{"compound": "bare anatase TiO2(101)", "system": "etch step CH3F(g) → CH3 (on 1 O) + F (on 1 Ti) (CH3F breaking its C-F bond), periodic surface cell, 1.16 nm² in area", "method": "r²SCAN+rVV10", "remark": "not checked against measurements", "activation barrier (from the adsorbed state) [eV]": 1.56, "transition-state energy (relative to the separated reactants) [eV]": 0.90, "reverse barrier [eV]": 2.20}
{"compound": "Cu2O(100) with 5.6 bridging OH per nm² (a model of copper's native oxide)", "system": "reaction Ru(EtCp)2 → Ru(EtCp)* + EtCp* (Ru(EtCp)2 = bis(ethylcyclopentadienyl)ruthenium), 1.43 nm² cell", "method": "optB88-vdW//r²SCAN+rVV10", "remark": "r2SCAN+rVV10 missed its lab check on barriers; the saddle may be that of another motion", "activation barrier (from the adsorbed state) [eV]": 3.30, "transition-state energy (relative to the separated reactants) [eV]": 2.13}
{"compound": "methylated amorphous SiO2 as a model for SiOCH, with 2.8 Si–CH3 nm⁻² and 1.4 OH nm⁻²", "system": "reaction Ru(chd)(CO)3 → Ru(chd)(CO)2* + CO (Ru(chd)(CO)3 = tricarbonyl(1,3-cyclohexadiene)ruthenium), 1.45 nm² of surface per supercell", "method": "r²SCAN+rVV10", "remark": "this method missed its lab check on barriers; one patch of a glass that a learned potential made; the slab may have a lower form", "activation barrier (from the adsorbed state) [eV]": 1.61, "transition-state energy (relative to the separated reactants) [eV]": 0.92}
{"compound": "H-passivated Si(110) with a single H bonded to every outermost Si atom", "system": "reaction Si-H* + BuSH → Si-SBu* + H2 (BuSH = butanethiol), 1.25 nm² of surface per supercell", "method": "r²SCAN+rVV10", "remark": "this method missed its lab check on barriers", "activation barrier (from the adsorbed state) [eV]": 1.78, "transition-state energy (relative to the separated reactants) [eV]": 1.40}
{"compound": "Si0.5Ge0.5(100)-(2×1), with one H on each dimer atom", "system": "etch step (*Ge)2(*SiH)GeH + HF(g) → (*Ge)2(*SiH)GeF + H2(g) (HF replacing H), 1.22 nm² cell", "method": "ωB97M-V//r²SCAN+rVV10 with a CCSD(T) cluster correction", "remark": "r2SCAN+rVV10 missed its lab check on barriers; a lower path may exist; one random arrangement of the alloy", "activation barrier (from the adsorbed state) [eV]": 1.85, "transition-state energy (relative to the separated reactants) [eV]": 1.66, "reverse barrier (from the adsorbed products) [eV]": 1.94, "overall barrier (largest rise from any state to a later one, desorption included) [eV]": 1.85}
{"compound": "hydroxylated monoclinic HfO2(001) with 7.6×10¹⁴ cm⁻² bridging OH groups", "system": "reaction O-H* + Ti(OiPr)4 → O-Ti(OiPr)3* + iPrOH (first ligand exchange), slab model with a 1.06 nm² lateral cell", "method": "r²SCAN+rVV10", "remark": "this method missed its lab check on barriers; a lower path may exist; crowded by its periodic images", "activation barrier (from the adsorbed state) [eV]": 0.39, "transition-state energy (relative to the separated reactants) [eV]": -2.13, "reverse barrier (from the adsorbed products) [eV]": 0.59}
{"compound": "organosilicate glass (SiCOH) with CH3/Si = 2/3 (Si27C18O45H54 model)", "system": "reaction Si-O + NH3 → Si-NH2 + H-O of one molecule with one Si-O bond, at the bond with the lowest TS energy found", "method": "r²SCAN on r²SCAN+rVV10 geometries", "remark": "barely checked against measurements; the glass is a bond-switching model; probably about 0.2 eV too low, to judge by coupled cluster on molecules", "activation barrier (from the molecule's lowest state beside the bond) [eV]": 1.34}
{"compound": "β-Si3N4(0001) with 6.0 NH2 and 6.0 NH per nm²", "system": "etch step (*N)SnF3 + HCl(g) → *NH + SnClF3(g) (HCl breaking the last Sn-N back bond; once the site has reacted with 2 HF; Sn in place of the reacting Si atom; the site also has a dative bond to *NH; the site also has a dative bond to *NH2), 1.50 nm² cell", "method": "HSE06-D3(BJ)//r²SCAN+rVV10 with a ωB97M-V cluster correction", "remark": "r2SCAN+rVV10 missed its lab check on barriers; a higher saddle may lie on the way; the saddle covers only a later part of the step", "activation barrier (from the adsorbed state) [eV]": 0.87, "transition-state energy (relative to the separated reactants) [eV]": 0.37, "overall barrier (largest rise from any state to a later one, desorption included) [eV]": 2.01}
{"compound": "clean Ge(001)-2×1, strained by +1.5% in its plane", "system": "reaction Si2H6(g) → Si2H5* + H* (dissociative adsorption) at the two atoms of one dimer (bare Ge and bare Ge), 2.64 nm² cell", "method": "r²SCAN+rVV10", "remark": "this method missed its lab check on barriers", "activation barrier (from the adsorbed state) [eV]": 0.46, "transition-state energy (relative to the separated reactants) [eV]": -0.09, "reverse barrier [eV]": 1.71, "overall barrier (largest rise from any state to a later one) [eV]": 0.46}
{"compound": "hydroxylated monoclinic ZrO2(-111) with 4.5×10¹⁴ cm⁻² bridging OH groups", "system": "reaction O-H* + GaMe3 → O-GaMe2* + CH4 (first ligand exchange), slab model with a 1.33 nm² lateral cell", "method": "HSE06-D3(BJ)//r²SCAN+rVV10", "remark": "r2SCAN+rVV10 missed its lab check on barriers", "activation barrier (from the adsorbed state) [eV]": 1.08, "transition-state energy (relative to the separated reactants) [eV]": -0.42, "reverse barrier (from the adsorbed products) [eV]": 0.98}
{"compound": "W(110) with a (2×1) overlayer of 0.5 ML O in threefold hollow sites", "system": "reaction aniline → C6H6N* + H* (by C-H scission, on the surface's metal atoms), 1.13 nm² of surface per supercell", "method": "optB88-vdW//r²SCAN+rVV10", "remark": "r2SCAN+rVV10 missed its lab check on barriers", "activation barrier (from the adsorbed state) [eV]": 1.15, "transition-state energy (relative to the separated reactants) [eV]": -0.15}
{"compound": "hydroxylated wurtzite ZnO(0001), with 5.6 bridging OH per nm²", "system": "reaction O-H* + Sn(tBu)(NMe2)3 → O-Sn(tBu)(NMe2)2* + HNMe2 (first ligand exchange), 1.08 nm² cell", "method": "HSE06-D3(BJ)//r²SCAN+rVV10", "remark": "r2SCAN+rVV10 missed its lab check on barriers; the polar slab has an unscreened field", "activation barrier (from the adsorbed state) [eV]": 0.17, "transition-state energy (relative to the separated reactants) [eV]": -1.74, "reverse barrier (from the adsorbed products) [eV]": 0.69, "overall barrier (largest rise from any state to a later one, desorption included) [eV]": 0.44}